- CH* → C* + H* on Ru(10-15): RPBE//rev-vdW-DF2 activation barrier from the adsorbed reactant 0.92 eV
- elementary step cyclo[CH2CH2CH2CH2CHCH]* → cyclo[CH2CH2CH2CHCHCH]* + H* on the Mo(321) surface: rev-vdW-DF2 (remark: this method missed its lab check) activation barrier from the adsorbed reactant 0.30 eV, energy of the transition state relative to the gas-phase reactant -1.61 eV